| Crystal | Symmetry | Functional | Result |
|---|---|---|---|
| Ba2SrRe2N6 | C2/m | DFT-r2SCAN | distance to the next valence band 0.23 eV |
| Rb4As3 | Cmcm | r²SCAN+rVV10 | nearest neighbours (As–As) 2.41 Å; nearest neighbours (Rb–As) 3.54 Å |
| C2HAgN4O2 | P21/c | r²SCAN+rVV10 | electron mass within layers 9.8 m_e; electron density of states mass 8.5 m_e; effective density of conduction states at 300 K 6.2e+20 per cm³; distance to the next conduction band 0.00 eV; hole mass 7.1 m_e; hole mass within layers 5.1 m_e |
| C6H8Cl2F3N3 | Cmcm | r²SCAN+rVV10 | field gradient Vzz (Cl) -4.91 ×10²¹ V/m²; field gradient's asymmetry (Cl) 0.16; quadrupole coupling size (Cl) 9.69 MHz; highest NQR line (Cl) 4.87 MHz |